Q: What does hybrid DFT (HSE06) give for NbSbP2O10 [P4mm] (remark: doubtful: it includes the strain energy of another functional's geometry)?
A: The mixing energy relative to NbPO5 and SbPO5 in the P4/nmm structure is 6.874 meV/atom.